compound	symmetry	case	functional	remark	result
pristine surface of amorphous InGaZnO4	-	N atom (bonded to 2 C and Hf, and to Zn of the surface) of intact adsorbed HfCp(NMe2)3, 0.86 nm⁻² coverage	PBEsol ΔSCF on r2SCAN+rVV10 geometries	not checked against measurements; one small patch, and a learned potential made the glass	ΔBE(N 1s) vs. N bonded to 2 C and 1 Hf in HfCp(NMe2)3(g) 1.21 eV
gas-phase ion-pair formation e⁻ + HfCl3(NEtMe) → HfCl2(NEtMe)⁺ (rearranged) + Cl⁻ + e⁻	-	-	B2GP-PLYP-D3(BJ)//ωB97X-D3(BJ)	not checked against measurements	thermodynamic threshold energy at 0 K 8.24 eV
an adlayer of PF3 on Si-terminated Mo5Si3(110)	-	1.01 nm² cell	rev-vdW-DF2	not checked against measurements; at best metastable in rev-vdW-DF2	mean adsorption energy per adsorbate at 5.0 per nm² (negative values mean binding) -0.77 eV
the reaction AlI* → Al* + I* on Mo(321)	-	-	harmonic transition-state theory on rev-vdW-DF2	this method missed its lab check on barriers	log10 of the forward rate coefficient in s⁻¹ at 200 °C 11.6; log10 of the forward rate coefficient in s⁻¹ at 300 °C 11.7; log10 of the forward rate coefficient in s⁻¹ at 400 °C 11.7; log10 of the reverse rate constant in s⁻¹ at 300 °C, per site at unit coverages 8.5; log10 of the reactive uptake coefficient per gas-surface collision at T = 300 °C 0.0
gaseous Nb(OEt)	-	name: ethoxoniobium	B2GP-PLYP-D3(BJ)//ωB97X-D3(BJ)	not checked against measurements	vertical IE 6.40 eV; IP_ad 5.87 eV
a-SiO2 slab with 4.1 surface OH per nm²	-	reaction O-H* + Si2Cl6 → O-Si(SiCl3)Cl2* + HCl, cell footprint 1.45 nm², gas pressure set to 10 Pa	transition-state theory on rev-vdW-DF2//r2SCAN+rVV10	this method missed its lab check on sticking probabilities; one patch of a glass that a learned potential made; the saddle may be that of another motion; the slab has a lower form	activation energy of the reaction from the adsorbed state, from the local Arrhenius slope at 250 °C 0.78 eV; lg(k/s⁻¹) for the reaction starting from the adsorbed state, 250 °C 3.8; log10 of the reverse rate constant in s⁻¹ at 250 °C 1.3; log10 of the reactive uptake coefficient at 250 °C -7.6
amorphous In-Ga-O with In:Ga = 3:1	-	In atom (bonded to 6 O; 3.65 Å from the defect) at an O vacancy holding one H (charge -1; as H on metal; the missing O was bonded to 3 In and 1 Ga; nearest metals Ga at 1.6 Å, In at 2.3 Å, In at 2.6 Å, In at 3.0 Å and In at 3.6 Å)	LAK on r2SCAN geometries	such values missed their lab check, which had only other elements; a learned potential made the glass; it may ionize in a larger cell; metals trap two of the electrons, and in HSE06 such forms are almost never as stable as charge +1	¹¹⁵In quadrupole coupling C_Q (eQV_zz/h) 77 MHz
Σ5 (310)[001] symmetric tilt grain boundary in CsCl-type RuAl containing interstitial N	-	1 solute atom per 0.84 nm²	DFT-PBEsol	not checked against measurements	ΔW_sep per solute atom (Rice-Wang), solute at the most stable site of either fracture surface, negative for embrittlement -1.44 eV
the gas-phase reaction ZrCp(NMe2)3 + H2O → Zr(NMe2)3(OH) + CpH	-	-	ωB97M(2)//PBE0-D3(BJ)	not checked against measurements; the barrier from the reactants' complex may be much higher	ΔH^‡ at 298 K for one step, referenced to isolated reactants 82.9 kJ mol⁻¹
beryllium- and zirconium-codoped wurtzite GaN, with 16.7% and 16.7% of cation sites occupied, respectively	-	fully relaxed Ga32Be8Zr8N48 supercell, one special quasi-random structure	hybrid DFT (HSE06)	not checked against measurements	thickness coupling coefficient kt² 8.9 %
amorphous In-Zn oxide (In:Zn = 1:3)	-	O atom (bonded to 4 Zn at 1.97 to 2.09 Å), defect-free, quenched sample 4	HSE06 on r2SCAN geometries	such values missed their lab check; a learned potential made the glass	oxygen-17 quadrupolar coupling C_Q -2.26 MHz
rutile SnO2	#136	gallium substituting for tin (Ga_Sn)	r2SCAN with HSE06 band edges + a polaron self-interaction correction	the host's gap may be too narrow; the carriers probably lie mostly on the host's atoms; this method missed its lab check	acceptor ionization energy (0/-) 0.95 eV; (0/-) acceptor level below the conduction band 1.90 eV